At the RPBE//rev-vdW-DF2 level, SiH3Cl adsorbed on Ru/Si-terminated CsCl-type RuSi(110) precovered with 14.4 Si per nm² (0.97 nm² cell) (remark: the same calculation in rev-vdW-DF2 missed its lab check on clean surfaces) shows a ΔE_ads (negative for stable adsorption) of 0.14 eV. At the RPBE//rev-vdW-DF2 level, MoOCl₄* on Mo₃Si(110) (Si-terminated) with 7.4 Cl per nm² pre-adsorbed (lateral cell area: 1.35 nm²) (remark: the same calculation in rev-vdW-DF2 missed its lab check on clean surfaces; the layer rearranges into a higher form than its reference, and a lower one may exist) shows a ΔE_ads (negative for stable adsorption) of 0.48 eV. At the r²SCAN+rVV10 level, SiH2(NHtBu)2 adsorbed on hydroxylated β-Ga2O3(010), with 5.8 terminal OH and 5.8 bridging OH per nm² (associative (non-dissociative) adsorption at 0.49 nm⁻²) (remark: not checked against measurements) shows a binding energy to the surface (negative if bound) of -1.17 eV. According to optB88-vdW//rev-vdW-DF2, AlH3(N(CH3)3) adsorbed on Mo(110) precovered with 2.9 (CH3)3CN per nm² (lateral cell area: 1.75 nm²) (remark: the same calculation in rev-vdW-DF2 missed its lab check on clean surfaces; it may split as it lands) has a ΔE_ads (negative for stable adsorption) of -2.61 eV. According to rev-vdW-DF2//r²SCAN+rVV10, MgCp2 adsorbed on hydroxylated hexagonal La2O3(0001), with 10.0 OH per nm² (coverage 0.83 per nm², intact) (remark: not checked against measurements; partly dissociated, with a bond stretched by over 18%; one of several forms of this termination; the surface is metastable, as it has a lower form; a bond of the surface opens) has a binding energy to the surface (negative if bound) of -1.44 eV. At the optB88-vdW//rev-vdW-DF2 level, Si₂H₆ adsorbate on CoSi₂(111) (Si termination) precovered with acetylacetonate at 3.4 nm⁻² (1.49 nm² cell, acac: acetylacetonate) (remark: the same calculation in rev-vdW-DF2 missed its lab check on clean surfaces; the layer has a lower arrangement that the search missed) shows a ΔE_ads (negative for stable adsorption) of -0.39 eV. At the HSE06-D3//r²SCAN+rVV10 level, ZrCl4 adsorbed on α-cristobalite SiO2(101) with 4.9 Si-H per nm² (coverage 0.61 per nm², intact) (remark: not checked against measurements) shows a binding energy to the surface (negative if bound) of -0.53 eV. At the optB88-vdW//rev-vdW-DF2 level, adsorbed SiH₄ on the mixed Co/Si-terminated (100) surface of CoSi with an ethylcyclopentadienyl (EtCp) precoverage of 1.9 per nm² (lateral cell area: 1.56 nm²) (remark: the same calculation in rev-vdW-DF2 missed its lab check on clean surfaces; it may split as it lands) shows a ΔE_ads (negative for stable adsorption) of -1.20 eV. At the r²SCAN+rVV10//rev-vdW-DF2 level, SiH₂Cl₂ on Ni/Si-terminated NiSi(111) with 1.9 dmap nm⁻² preadsorbed (1.54 nm² cell, dmap: 1-dimethylamino-2-propoxide) (remark: the same calculation in rev-vdW-DF2 missed its lab check on clean surfaces; an adsorbed state may be short-lived; only a state on top of the layer, and a chemisorbed one may have been missed; the layer has a lower arrangement that the search missed) shows a ΔE_ads (negative for stable adsorption) of -0.34 eV. At the RPBE//rev-vdW-DF2 level, the Br adatom on I-precovered, Al-terminated Al₃Ta(110) (2.9 I/nm²) (lateral cell area: 1.4 nm²) (remark: the same calculation in rev-vdW-DF2 missed its lab check on clean surfaces) shows a ΔE_ads (negative for stable adsorption) of -2.74 eV and a weakening of adsorption relative to the clean surface (positive if weaker) of 0.30 eV. At the r²SCAN+rVV10 level, Zr(NMe2)4 adsorbed on bare GaN(10-10) (associative (non-dissociative) adsorption at 0.55 nm⁻²) (remark: not checked against measurements; partly dissociated, with a bond stretched by over 18%) shows a binding energy to the surface (negative if bound) of -4.94 eV. At the r²SCAN+rVV10 level, the SiH₂I₂ adsorption complex on clean Cu(100) (associative (non-dissociative) adsorption at 0.99 nm⁻²) (remark: this method missed its lab check; at best metastable, as a reacted form is lower in r2SCAN+rVV10) shows a binding energy to the surface (negative if bound) of -1.52 eV. At the optB88-vdW//rev-vdW-DF2 level, Ni(dmap)2 adsorbed on Al/Ni-terminated NiAl(110) precovered with 1.8 dmap per nm² (1.64 nm² cell, dmap: 1-dimethylamino-2-propoxide) (remark: the same calculation in rev-vdW-DF2 missed its lab check on clean surfaces; the search may have missed a lower arrangement of the layer) shows a ΔE_ads (negative for stable adsorption) of -1.07 eV. According to rev-vdW-DF2//r²SCAN+rVV10, O2 adsorbed on fluorinated monoclinic ZrO2(001), with 7.5 bridging F per nm² (coverage 0.93 per nm², intact) (remark: not checked against measurements) has a binding energy to the surface (negative if bound) of -0.19 eV. According to RPBE-D3//r²SCAN+rVV10, AsH₃ adsorbed on fluorinated bixbyite In₂O₃(111) with 3.4 bridging F per nm² (associative (non-dissociative) adsorption at 0.56 nm⁻²) (remark: not checked against measurements) has a binding energy to the surface (negative if bound) of -0.56 eV. According to rev-vdW-DF2, N₂H₄ adsorbed on the Ru(0001) surface precovered with 2.0 × 10^14 CH₂CHCHCH₂/cm² (lateral cell area: 1.02 nm²) (remark: this method missed its lab check on clean surfaces) has a ΔE_ads (negative for stable adsorption) of -1.20 eV and a weakening of adsorption relative to the clean surface (positive if weaker) of 0.53 eV. According to RPBE-D3//r²SCAN+rVV10, Ti(NMe2)4 adsorbed on fluorinated anatase TiO2(101), with 5.2 terminal F and 5.2 bridging F per nm² (associative (non-dissociative) adsorption at 0.86 nm⁻²) (remark: not checked against measurements; the gap nearly closes, so it's sensitive to the cell and method) has a binding energy to the surface (negative if bound) of -1.50 eV. At the RPBE-D3//r²SCAN+rVV10 level, OH-adsorbed fluorinated α-Al₂O₃(0001) slab with 5.1 terminal and 5.1 bridging F per nm² (associative (non-dissociative) adsorption at 0.73 nm⁻²) (remark: not checked against measurements) shows a binding energy to the surface (negative if bound) of -0.88 eV. According to r²SCAN+rVV10, Ta(NMe2)5 adsorbed on bare In0.5Ga0.5As(110) (associative (non-dissociative) adsorption at 0.51 nm⁻²) (remark: this method missed its lab check; the alloy is an ordered stand-in) has a binding energy to the surface (negative if bound) of -1.32 eV. According to ωB97M-V//r²SCAN+rVV10, OH adsorbed on InP(100)-(2×2), ending in P dimers with one H each (coverage 0.72 per nm², intact) (remark: not checked against measurements; a bond of the surface opens) has a binding energy to the surface (negative if bound) of -2.32 eV. At the r²SCAN+rVV10//rev-vdW-DF2 level, Rh(acac)(CO)₂ adsorbed on the Rh(100) surface (acac: acetylacetonate) (remark: the same calculation in rev-vdW-DF2 missed its lab check) shows a ΔE_ads (negative for stable adsorption) of -4.88 eV and an energy of formation from Rh(s), CH₄(g), H₂O(g) and H₂(g) of 6.10 eV. According to rev-vdW-DF2, N2H4 adsorbed on Ir(111) precovered with 7.8 CO per nm² (1.03 nm² cell) (remark: this method missed its lab check on clean surfaces; the layer rearranges into a higher form than its reference, and a lower one may exist) has a ΔE_ads (negative for stable adsorption) of -1.49 eV and a weakening of adsorption relative to the clean surface (positive if weaker) of 0.23 eV. At the HSE06-D3//r²SCAN+rVV10 level, Zr(NEtMe)4 adsorbed on a free monolayer of MoS2, with one top S in 16 missing (associative (non-dissociative) adsorption at 0.72 nm⁻²) (remark: not checked against measurements; the gap nearly closes, so it's sensitive to the cell and method) shows a binding energy to the surface (negative if bound) of -1.39 eV. According to rev-vdW-DF2, AlI₃ on Al/Rh-terminated RhAl(110) with 3.0 preadsorbed PF₃ per nm² (lateral cell area: 1.01 nm²) (remark: this method missed its lab check on clean surfaces; a bond is so stretched that an adsorbate may be little more than its pieces; an adsorbed state may be short-lived; it may split as it lands) has a ΔE_ads (negative for stable adsorption) of -2.68 eV and a weakening of adsorption relative to the clean surface (positive if weaker) of 0.39 eV. At the rev-vdW-DF2//r²SCAN+rVV10 level, HNMe2 adsorbed on AlN(10-10), with one NH2 on each top Al and one H on each top N (associative (non-dissociative) adsorption at 1.08 nm⁻²) (remark: not checked against measurements) shows a binding energy to the surface (negative if bound) of -0.47 eV. According to HSE06-D3//r²SCAN+rVV10, aminated m-HfO₂(001) (3.8 bridging NH₂, 3.8 bridging OH per nm²) with adsorbed CF₄ (associative (non-dissociative) adsorption at 0.95 nm⁻²) (remark: not checked against measurements; the surface is metastable, as it has a lower form) has a binding energy to the surface (negative if bound) of -0.22 eV. At the optB88-vdW//rev-vdW-DF2 level, CH₄ adsorbed on the (010) surface of ScSi with mixed Sc/Si termination (lattice parameters c < a < b) (remark: the same calculation in rev-vdW-DF2 missed its lab check) shows a ΔE_ads (negative for stable adsorption) of -0.29 eV. According to vdW-DF2, SiH3(NMe2) adsorbed on bare TiC(100) (coverage 0.82 per nm², intact) (remark: the same calculation in r2SCAN+rVV10 missed its lab check; at best metastable, as a reacted form is lower in r2SCAN+rVV10) has a binding energy to the surface (negative if bound) of -0.75 eV. At the r²SCAN+rVV10 level, C₂H₄ adsorbed on single-layer WSe₂ without a substrate (associative (non-dissociative) adsorption at 0.66 nm⁻²) (remark: not checked against measurements) shows a binding energy to the surface (negative if bound) of -0.19 eV. According to rev-vdW-DF2, H2 adsorbed on Al-terminated Ni2Al3(10-11) (remark: this method missed its lab check) has a ΔE_ads (negative for stable adsorption) of -0.05 eV. At the rev-vdW-DF2 level, RuF5 adsorbed on Al-terminated RuAl(100) precovered with 4.7 C2H5 per nm² (1.07 nm² cell) (remark: this method missed its lab check on clean surfaces; the layer rearranges into a higher form than its reference, and a lower one may exist; it may split as it lands) shows a ΔE_ads (negative for stable adsorption) of -7.80 eV and a weakening of adsorption relative to the clean surface (positive if weaker) of 1.13 eV. At the r²SCAN+rVV10 level, CO2 adsorbed on bare GaAs(110) (coverage 0.74 per nm², intact) (remark: this method missed its lab check) shows a binding energy to the surface (negative if bound) of -0.32 eV.